Ru(0001)-(2×2) with 0.25 ML of O in hcp sites, surface Ru atom (bonded to O and 9 Ru, and to Cl of the adsorbate; 1.1 Å below the adsorbate-free surface's top heavy atom) beside reacted SiMe3Cl (split into C3H9Si (on O) and Cl (on Ru)), 0.99 nm⁻² coverage
functional: r²SCAN+rVV10
remark: other products may be lower
Ru-O bond distance: 2.01 Å
smallest bonded Ru–Ru distance: 2.57 Å
largest bond length d(Ru–Ru): 2.87 Å
Ru–Cl(ads) bond length: 2.70 Å

Al(N(CH3)2)(C2H5)(ad) dissociation to Al(C2H5)(ad) + N(CH3)2(ad) over Al3Ta(110) (Al termination)
functional: r²SCAN+rVV10//rev-vdW-DF2
remark: this method puts whole depositions too far uphill
reaction energy for separately adsorbed reactants and products: 0.59 eV

amorphous SiC:H with a hydrogen content of 42 at.% (simulation cell Si40C44H60), reaction Si-Si + NH3 → Si-NH2 + H-Si of one molecule with one Si-Si bond, for the bond with the lowest-lying transition state identified
functional: r²SCAN+rVV10
remark: barely checked against measurements; the glass is a bond-switching model; probably about 0.2 eV too low, to judge by coupled cluster on molecules
barrier to reaction from the molecule's energetically most favourable state beside the bond: 1.45 eV

niobium (space group Im-3m), jump of one solute Ge atom into a neighboring Nb vacancy, jump vector (0.5, 0.5, 0.5) in fractional coordinates, jump length 2.86 Å
functional: LAK + a wind-force scattering model
remark: the same calculation in r2SCAN missed its lab check; its sign is often wrong in transition metals
wind effective valence times resistivity, K, with the current parallel to the atomic jump (negative sign for a wind force along the electron flow): 76 μΩ·cm

Cu atom dissolved interstitially in amorphous MoN, seeded in the largest open-volume sites and relaxed, site-averaged
functional: r²SCAN
remark: a learned potential made the glass
net Bader charge on Cu in the relaxed resting position: 0.46 e
VB(Cu), relaxed site: 11.1 Å^3
atomic magnetic moment of Cu at a local energy minimum: 0.0 μB
distance from Cu to its nearest neighbor at rest: 1.98 Å

SiMe4 adsorbed on bare Ge(100), with buckled dimers (p(2×2)), adsorbed without dissociation, 0.78/nm²
functional: RPBE-D3//r²SCAN+rVV10
remark: the same calculation in r2SCAN+rVV10 missed its lab check
E_slab+ads − E_slab − E_ads,free: -0.43 eV

Al(CH3) adsorbed on Mo(321), surface cell area 1.11 nm²
functional: rev-vdW-DF2
remark: not checked against measurements
E_f per adsorbate at 10.8 nm⁻² (average, referenced to Al(s), CH4(g) and H2(g)): -0.61 eV
E_f per adsorbate at 11.7 nm⁻² (average, referenced to Al(s), CH4(g) and H2(g)): -0.46 eV
E_f per adsorbate at 12.6 nm⁻² (average, referenced to Al(s), CH4(g) and H2(g)): -0.29 eV

amorphous indium gallium zinc oxide with an atomic ratio of In:Ga:Zn = 5:1:6, Zn atom (neighbours O at 1.87, 1.91 and 2.07 Å; nearest metal Ga at 2.79 Å; 1.74 Å from the defect) at an O vacancy (charge +1; the missing O was bonded to 1 In, 1 Ga and 1 Zn; nearest metals Zn at 1.7 Å, Ga at 1.9 Å, In at 2.7 Å, Zn at 3.3 Å and Zn at 3.3 Å)
functional: r²SCAN
remark: a learned potential made the glass; it may ionize in a larger cell; this form is never the stable one in HSE06
s-channel spin population in the atom's projector augmented-wave sphere: 0.028 electrons
l = 1 projected spin population in the atom's PAW augmentation sphere: 0.041 electrons
d component of the site-projected spin magnetisation (PAW sphere): 0.016 electrons

boron replacing one aluminum atom in the outermost layer of the (110) surface of NiAl terminated by aluminum and nickel
functional: RPBE on rescaled rev-vdW-DF2 geometries
remark: the same calculation in rev-vdW-DF2 missed its lab check on pure metals
ΔE for host + BH3(g) → host with B in place of one Al + 3/2 H2(g) + Al(s): 1.27 eV
impurity segregation energy, E(this site) − E(same site type 4.2 Å deep): -0.04 eV

the gas-phase dissociative ionization e⁻ + Ti(OH) → Ti⁺ + OH + 2 e⁻
functional: CCSD(T)//ωB97X-D3(BJ)
remark: not checked against measurements; a ground state's spin is unsure
reaction threshold energy from thermochemistry at 0 K: 11.45 eV

aminated monoclinic HfO2(001) with bridging NH2 at 3.8 per nm² and bridging OH at 3.8 per nm², etch step *Hf + *OH + HBr(g) → *Hf-Br + H2O(g) (HBr turning OH into H2O), 1.06 nm² surface cell
functional: r²SCAN+rVV10
remark: the surface is metastable, as it has a lower form
interatomic Hf-Br distance in the activated complex (bond made by the reaction): 3.31 Å
interatomic O-H distance in the activated complex (bond made by the reaction): 1.41 Å
r(Br-H) at the TS, bond broken: 1.58 Å
r‡(O-Hf), shorter of two cleaved bonds: 2.22 Å
O-Hf distance at the transition state, a bond that the reaction breaks, longer of two: 2.25 Å
lower bound on the imaginary frequency of the first-order saddle point: 256 cm⁻¹

AlN(0001) surface with 3/4 of the topmost Al atoms terminated by NH2 and the remaining 1/4 by NH3, O atom (in C2H3O2, which has no bond to the surface; bonded to C; accepting 2 H bonds from N; one of 2 alike) of reacted acetic acid (split into C2H3O2 (with no bond to the surface) and H (on N)), 1.00 nm⁻² coverage
functional: r²SCAN ΔSCF on r²SCAN+rVV10 geometries
remark: its lab check passed, but had no case like this; the slab has an unscreened polarization field; the slab's own field lowers the top's lines by roughly 0.55 eV against the substrate's; other products may be lower
O 1s XPS peak position on a binding-energy scale zeroed at the adsorbate-free surface's vacuum level and calibrated with one measured line: 534.55 eV

isolated neutral Al–Hf diatomic system, vs. Ecm, classical scattering on the repulsive part of V(r), lowest state found
functional: scalar-relativistic MP2
remark: not checked against measurements; less sure, as one determinant describes the pair poorly
diffusion cross section at 100 eV: 3.90 Å²
diffusion cross section at 300 eV: 2.32 Å²
diffusion cross section at 1000 eV: 1.18 Å²
diffusion cross section at 3000 eV: 0.595 Å²

dissociation of adsorbed CHNH to adsorbed CH and NH on N-terminated ε-TaN(10-11)
functional: harmonic transition-state theory on RPBE//rev-vdW-DF2
log10 k_fwd (s⁻¹) at 200 °C: -4.3
log10 k_fwd (s⁻¹) at 300 °C: -1.2
log10 k_fwd (s⁻¹) at 400 °C: 1.0
log10 kb (s⁻¹ per site, unit coverages) at 300 °C: -10.7

amorphous indium gallium zinc oxide with an atomic ratio of In:Ga:Zn = 1:3:6, O atom (of a hydroxyl; neighbours Zn at 1.97 Å (which has 4 O), In at 2.15 Å (5 O); H at 0.970 Å; 0.97 Å from the defect) at interstitial H (charge +1; as a hydroxyl; nearest metals Zn at 2.5 Å, In at 2.5 Å, Zn at 2.8 Å, In at 2.8 Å and Zn at 2.8 Å), broadening of 1 eV, energy axis shifted so the ZnO peak matches experiment
functional: LAK with a full core hole on r²SCAN geometries
remark: such values missed their lab check; a learned potential made the glass
E_onset (O K-edge, σ = 0.25 Mb): 533.04 eV
O K-edge XAS intensity-weighted average energy (IWAE, 528–548 eV): 539.06 eV
O K-edge NEXAFS peak position (1st of 2): 534.5 eV
photon energy of O K-edge absorption peak 2 of 2: 537.9 eV

amorphous In-Ga-Zn oxide (In:Ga:Zn = 5:1:3), In atom (bonded to 6 O; to 5 O without the defect; 2.60 Å from the defect) at an O vacancy (charge +2; the missing O was bonded to 3 In and 1 Ga; nearest metals In at 2.3 Å, In at 2.3 Å, Ga at 2.5 Å, In at 2.6 Å and In at 3.4 Å)
functional: r²SCAN
remark: such values missed their lab check, which had only other elements; a learned potential made the glass
quadrupole coupling constant C_Q of ¹¹⁵In: -238 MHz
EFG tensor asymmetry: 0.77

the aqueous cleavage of the Al-O bond of Al(OH)2(H2O)-OSi(OH)3 (a cluster model of a silicate of Al) by water, 3 further explicit waters, in pure water, hydrolysis
functional: ωB97M-V/SMD//B3LYP-D4
remark: this method missed its lab check; includes the metal's uptake of water; the metal may hold too few waters; forms with a further bridge, which can be much lower, were left out
free energy of the pre-reaction complex with respect to the isolated reactants at 25 °C: -13.9 kJ mol⁻¹
relative Gibbs free energy of the Al–O cleavage TS at 25 °C (separated reactants = 0): 26.7 kJ mol⁻¹
product-complex free energy at 25 °C, referenced to the free reactants: 10.3 kJ mol⁻¹

gaseous Sn(CH2tBu)Cl3, name: trichloro(neopentyl)tin
functional: ωB97X-D3(BJ)
distance from the tin centre to a ligand carbon atom: 2.113 Å
distance from the tin centre to a ligand chlorine atom: 2.302 Å
smallest ∠(C–Sn–Cl): 110 degrees
maximum C–Sn–Cl valence angle: 119 degrees
smallest Cl–Sn–Cl valence angle: 105 degrees
∠(Cl–Sn–Cl)_max: 106 degrees

adsorbed rhodium cluster of 2 atoms on clean TiN(100), most stable configuration found, no reaction with the surface
functional: PBEsol
remark: the same calculation in r2SCAN+rVV10 missed its lab check
average adatom–adatom binding energy per atom of the cluster, isolated-adatom reference (positive = attractive): 0.37 eV
energy cost of splitting off one atom as an isolated adatom: 0.73 eV
ΔE per atom relative to bulk metal: 1.78 eV
binding energy per atom relative to free atoms (positive = bound): 4.89 eV

MeCpH adsorbed on Si-terminated PtSi(011) (axes b < a < c), MeCpH: 1-methylcyclopentadiene
functional: optB88-vdW//rev-vdW-DF2
remark: the same calculation in rev-vdW-DF2 missed its lab check
chemisorption or physisorption energy (negative if bound): -2.18 eV
E_f (vs. CH4(g), H2(g)): 4.27 eV

isolated neutral Xe–Ba diatomic system, lowest electronic state found, unrestricted calculation
functional: scalar-relativistic MP2
remark: unlike r2SCAN's
number of excess majority-spin electrons at a distance of 0.9 Å: 2

amorphous indium gallium zinc oxide with an atomic ratio of In:Ga:Zn = 1:1:2, Zn atom (bonded to 4 O at 1.84 to 2.05 Å), defect-free, melt-quenched sample 6
functional: r²SCAN
remark: such values missed their lab check; a learned potential made the glass
QCC C_Q for Zn-67: 26.3 MHz
EFG tensor asymmetry: 0.81

(Y + V)-doped rutile TiO2 (8-f.u. cell, Ti sites substituted with 1 Y and 1 V), lowest-energy configuration found, relaxed to zero stress, space group Cm, parent rutile axes with a ≤ b
functional: LDA
remark: not checked against measurements; functionals give different forms of the rutile cell
unit-cell edge length a: 4.644 Å
length of lattice vector b: 4.644 Å
cell length c: 2.992 Å
volume per f.u.: 32.21 Å^3
maximum absolute deviation of the lattice angles α, β, γ from 90°: 3.3 degrees

shorted ferroelectric capacitor with P4mm BaTiO3(001) meeting the terminal Ru plane of RuAl(001) at both interfaces, 16 cation planes thick, ending in TiO2 below and BaO above, CsCl-type RuAl strained to fit the film, abrupt single-domain model, polarized away from the top interface
functional: RPBE on r²SCAN+rVV10 geometries
remark: not checked against measurements; the electrode is strained by up to 5.9%; carriers spilled into the film in r2SCAN+rVV10, so barriers and fields reflect a pinned band edge, not the interface
out-of-plane electric field in the film (negative when opposite to the polarization): 0.1 MV/cm